DFT results

Calculations on the reaction Si-H + H2 → Si-H + H2 of one molecule with one Si-H bond in hydrogenated amorphous silicon, with 10% H (modelled as H12Si108) (at one 1.5 Å bond picked for a low product, with the attacked Si bonded to 1 H and 3 Si, and the leaving H to 1 Si, in the product) with r2SCAN+rVV10 (remark: a learned potential made the glass) yield a net atomic charge on the attacked Si (Bader) of 0.61 e and a QTAIM charge of the molecule's attacking H atom of -0.63 e.
With r2SCAN+rVV10, we obtain for the reaction Si-CH3 + H2 → Si-H + CH4 of one molecule with one Si-CH3 bond in Si40C44H60 model of a-SiC:H at 42 at% H (at one 1.86 Å bond picked as typical, with the attacked Si bonded to 4 C, and the leaving C to 3 H and 1 Si at angles of 107°, 113° and 114° to the bond, before the molecule comes) (remark: the glass is a bond-switching model) a net atomic charge on the attacked Si (Bader) of 2.75 e and an atoms-in-molecules (AIM) net charge of the leaving carbon of -0.76 e.
With r2SCAN+rVV10, we obtain for the reaction Si-CH3 + H2 → Si-H + CH4 of one molecule with one Si-CH3 bond in hydrogenated amorphous silicon carbonitride (SiCN:H) with 39% H (modelled as Si36N22C28H54) (at one 1.87 Å bond picked for a low transition state, with the attacked Si bonded to 2 N and 2 C, and the leaving C to 3 H and 1 Si at angles of 109°, 110° and 114° to the bond, in the product) (remark: the glass is a bond-switching model) a net atomic charge on the attacked Si (Bader) of 2.87 e and a QTAIM charge of the molecule's attacking H atom of -0.68 e.
Calculations on the reaction Si-O + HBr → Si-Br + H-O of one molecule with one Si-O bond in Si27C18O45H54 supercell representing low-k OSG (SiCOH) with 2 terminal methyls per 3 Si (for a single Si–O bond of 1.62 Å chosen as representative, the attacked Si having 3 O and 1 C nearest neighbours and the leaving O having 2 Si subtending 150°, molecule adjacent prior to reaction) with r2SCAN+rVV10 (remark: the glass is a bond-switching model) yield a net atomic charge on the attacked Si (Bader) of 3.15 e, an atoms-in-molecules (AIM) net charge of the leaving oxygen of -1.64 e, a Bader charge on the Br atom of the molecule of -0.12 e and a transferred-H Bader charge of 0.14 e.
Calculations on the reaction Si-N + H2 → Si-H + H-N of one molecule with one Si-N bond in amorphous phase of Si2N2O (at one 1.73 Å bond picked as typical, with the attacked Si bonded to 1 O and 3 N, and the leaving N to 3 Si at angles of 86° and 119° to the bond, in the product) with r2SCAN+rVV10 (remark: a learned potential made the glass; the attacked bond doesn't fully break) yield a net atomic charge on the attacked Si (Bader) of 3.05 e, an atoms-in-molecules (AIM) net charge of the leaving nitrogen of -2.03 e, a QTAIM charge of the molecule's attacking H atom of -0.70 e and a transferred-H Bader charge of 0.45 e.
With r2SCAN+rVV10, we obtain for the reaction Si-O + CH3OH → Si-OCH3 + H-O of one molecule with one Si-O bond in amorphous phase of SiO2 (initial state with the molecule next to one representative site: d(Si–O) = 1.63 Å, ∠Si–O–Si = 126°, attacked Si neighbors 4 O, leaving O neighbors 2 Si) (remark: a learned potential made the glass) a net atomic charge on the attacked Si (Bader) of 3.27 e, an atoms-in-molecules (AIM) net charge of the leaving oxygen of -1.63 e, a Bader charge on the O atom of the molecule of -1.17 e and a transferred-H Bader charge of 0.61 e.
Calculations on the reaction Si-O + NH3 → Si-NH2 + H-O of one molecule with one Si-O bond in amorphous phase of Si4O5N2 (after reaction at a typical Si–O bond with length 1.61 Å and Si–O–Si angle 149°, attacked Si initially having 3 O and 1 N neighbors, leaving O having 2 Si) with r2SCAN+rVV10 (remark: a learned potential made the glass; other bonds change too) yield a net atomic charge on the attacked Si (Bader) of 3.20 e, an atoms-in-molecules (AIM) net charge of the leaving oxygen of -1.42 e, a Bader charge on the N atom of the molecule of -1.69 e and a transferred-H Bader charge of 0.61 e.
Calculations on the reaction Si-O + HF → Si-F + H-O of one molecule with one Si-O bond in carbon-doped oxide (SiCOH) with one CH3 for every three Si (amorphous Si30C10O55H30 model) (activated complex for one scissile bond of 1.64 Å, chosen for a low-energy TS, Si under attack linked to 3 O and 1 C, leaving-group O linked to 2 Si at 124° to that bond) with r2SCAN+rVV10 (remark: the glass is a bond-switching model) yield a net atomic charge on the attacked Si (Bader) of 3.15 e, an atoms-in-molecules (AIM) net charge of the leaving oxygen of -1.56 e, a Bader charge on the F atom of the molecule of -0.81 e and a transferred-H Bader charge of 0.69 e.